First-principles data

Q: What does r2SCAN+rVV10 shifted to the HSE06 gap give for Ga4SnTe7 (space group Pc)?
A: The refractive index at long wavelengths is 3.02, the electronic permittivity is 9.09, the refractive index at 589 nm is 3.62, the birefringence at long wavelengths is 0.109, the birefringence at 589 nm is 0.314 and the onset of direct absorption at 1 per μm is 1.88 eV.

Q: What does r2SCAN meta-GGA give for Hg2Au2RbCs (space group P-3m1)?
A: The reflectance (450 nm) is 38 %, the reflectance (550 nm) is 30 %, the reflectance (633 nm) is 21 % and the reflectance (650 nm) is 18 %.